{"compound": "vanadium dioxide", "space_group": "P4₂/mnm", "system": "lattice fixed to that of SnO₂", "method": "DFT (PBE)", "N(E) within ~0.2 eV of E_F [states/eV per atom]": 1.086, "spin polarization around the Fermi energy [%]": 100, "elastic constant C11 [GPa]": 40.75, "elastic constant C12 [GPa]": -61.89, "elastic constant C13 [GPa]": 74.57, "elastic constant C33 [GPa]": 148.3}
{"compound": "Bi₂Sb₄Se₆Te₃", "system": "two-dimensional structure, +1.2% in-plane biaxial strain", "method": "DFT (PBE)", "ionization potential (IP) [eV]": 5.64}
{"compound": "Sc₁₂MnCoTe₄", "space_group": "P6̄2m", "method": "DFT (PBE)", "N(E) within ~0.4 eV of E_F [states/eV per atom]": 1.012}
{"compound": "InZn₄As₃", "space_group": "P4/mmm", "method": "PET-OMAD-S (machine-learned potential)", "remark": "without LO-TO splitting", "maximum zone-center phonon frequency (no LO-TO splitting) [cm-1]": 214}
{"compound": "ordered PdNiGe₀.₅Si₁.₅", "space_group": "Pm", "system": "uniaxially strained by +1.5% along [001]", "method": "DFT (PBE)", "cell volume per atom [Å³/atom]": 14.1}
{"compound": "ordered Sr₀.₅Ca₀.₅TaO₃", "space_group": "P4/mmm", "method": "DFT (PBE)", "compression modulus [GPa]": 185}
{"compound": "MnFe₂", "space_group": "P3̄m1", "system": "biaxially strained by -2% in the (0001) plane", "method": "PET-OMat-S (machine-learned potential)", "cell volume per atom [Å³/atom]": 10.9}
{"compound": "Hf2CSi", "space_group": "Pmmn", "method": "DFT (PBE)", "cell volume per atom [Å³/atom]": 15.9}
{"compound": "ordered Sn₀.₂₅Si₀.₇₅C", "space_group": "Amm2", "method": "DFT (PBEsol)", "electron effective mass m* [m₀]": 0.29}
{"compound": "rhodium aluminide", "space_group": "P6₃/mmc", "method": "DFT (PBEsol)", "N(E) within ~0.2 eV of E_F [states/eV per atom]": 0.620, "polarization-averaged intraband plasma energy [eV]": 6.620, "unscreened plasma energy in the basal plane [eV]": 5.936, "Drude plasma energy ħω_p along the c axis [eV]": 7.810, "direction-averaged ρλ [10⁻¹⁶ Ω m²]": 7.483, "product of resistivity and electron mean free path in the ab plane [10⁻¹⁶ Ω m²]": 8.849}
{"compound": "Pb₅Ge₃O₈", "space_group": "Cm", "system": "biaxially strained by -2% in the (010) plane", "method": "rev-vdW-DF2", "calculated band gap E_g [eV]": 0.72}
{"compound": "PbGeCSi", "space_group": "Pm", "method": "DFT (PBEsol)", "cell volume per atom [Å³/atom]": 21.3}
{"compound": "Fe₂PtNi₅", "space_group": "P4/mmm", "method": "DFT (PBEsol)", "net spin moment [μ_B/atom]": 1.17}
{"compound": "W₂Re", "space_group": "Fmmm", "system": "biaxially strained by -1% in the (001) plane", "method": "EAM (force field)", "strain energy [meV atom⁻¹]": 11.85, "mean in-plane stress σ_∥ (positive = tensile) [GPa]": -14.11}
{"compound": "cinnabar-type mercury telluride", "method": "PET-MAD-S 1.6 (machine-learned potential)", "total energy with respect to the P3221 structure [meV atom⁻¹]": 1.25}
{"compound": "SrAuSi₃", "space_group": "I4mm", "system": "+2.25% biaxial (001) strain at constant perpendicular cell length", "method": "DFT (PBEsol)", "mean nearest-neighbour distance [angstrom]": 2.683, "d_min(Si–first shell) [angstrom]": 2.528, "largest Si–ligand distance in the first coordination shell [angstrom]": 2.556}
{"compound": "H2NiSO5", "space_group": "C2/c", "system": "+1% uniaxial strain along [001]", "method": "DFT (PBE)", "largest S–ligand distance in the first coordination shell [angstrom]": 1.508, "average strain perpendicular to the loading direction [%]": -0.267}
{"compound": "LiMo₃S₆", "space_group": "P3̄m1", "system": "lattice fixed to that of LiMo₃Se₆", "method": "PBE+D3(BJ)", "mean nearest-neighbour distance [angstrom]": 2.449, "mean first-shell distance at the S site [angstrom]": 2.460}
{"compound": "W₂MoSi₆", "space_group": "C222", "system": "biaxially strained by -3.6% in the (010) plane", "method": "DFT (LDA)", "length of lattice vector a [angstrom]": 4.397, "unit-cell parameter b [angstrom]": 8.094, "lattice parameter c [angstrom]": 6.332, "calculated density [g/cc]": 9.316, "mean nearest-neighbour distance [angstrom]": 2.464, "d_min(Si–first shell) [angstrom]": 2.456}
{"compound": "SbBN2", "space_group": "Amm2", "method": "rev-vdW-DF2", "cell volume per atom [Å³/atom]": 12.7}
{"compound": "ordered Zr₀.₅Ti₀.₅N", "space_group": "P6̄m2", "system": "initial symmetry P6̄m2", "method": "DFT (r2SCAN)", "cell volume per atom [Å³/atom]": 10.8}
{"compound": "orthorhombic BiNiO3", "space_group": "Pnma", "system": "+3% biaxial strain in the (001) plane, other dimensions held", "method": "CHGNet 0.3.0 (machine-learned potential)", "strain energy [meV atom⁻¹]": 13.94, "mean in-plane stress σ_∥ (positive = tensile) [GPa]": 5.770}
{"compound": "ZrVO4", "space_group": "P-3m1", "method": "DFT (LDA)", "net spin moment [μ_B/atom]": 0.17}
{"compound": "Tl₃Al", "space_group": "P6̄m2", "method": "PET-MAD-S 1.6 (machine-learned potential)", "cell volume per atom [Å³/atom]": 27.3}
{"compound": "Pb₆C₅Ge", "space_group": "P3m1", "method": "SevenNet-0 (machine-learned potential)", "remark": "doubtful: it includes the strain energy of another functional's geometry", "heat of formation [eV/atom]": 1.39}
{"compound": "Fe₇Pt₈Ni", "space_group": "Cmmm", "system": "-3% biaxial (001) strain at constant perpendicular cell length", "method": "DFT (PBEsol)", "net spin moment [μ_B/atom]": 1.40}
{"compound": "NbMoN2", "space_group": "P-6m2", "system": "at 2.5 GPa", "method": "MACE-MPA-0 (machine-learned potential)", "remark": "without LO-TO splitting", "maximum zone-center phonon frequency (no LO-TO splitting) [cm-1]": 558}
{"compound": "CdZn4Se5", "space_group": "I-4m2", "method": "SevenNet-0+D3(BJ) (machine-learned potential)", "cell volume per atom [Å³/atom]": 23.8}
{"compound": "Sr₂PdO₃", "space_group": "Immm", "system": "biaxially strained by +3.6% in the (001) plane", "method": "PET-OMat-S (machine-learned potential)", "strain energy [meV atom⁻¹]": 23.06, "mean in-plane stress σ_∥ (positive = tensile) [GPa]": 6.041}
{"compound": "Cu₂CoNi", "space_group": "P2/m", "method": "DFT (PBEsol)", "remark": "doubtful: it includes the strain energy of another functional's geometry", "heat of formation [eV/atom]": 0.17}
{"compound": "W2S3Te", "space_group": "Pmn21", "method": "optB86b-vdW", "remark": "doubtful: it includes the strain energy of another functional's geometry", "heat of formation [eV/atom]": -0.72}
{"compound": "anti-Ruddlesden-Popper Sr4Sb2O", "space_group": "I4/mmm", "method": "MACE-MPA-0+D3(BJ) (machine-learned potential)", "Voigt–Reuss–Hill shear modulus [GPa]": 28.93, "modulus of elasticity (Hill average) [GPa]": 71.30, "elastic constant C11 [GPa]": 91.22, "elastic constant C12 [GPa]": 21.69, "elastic constant C13 [GPa]": 22.53, "elastic constant C33 [GPa]": 83.90}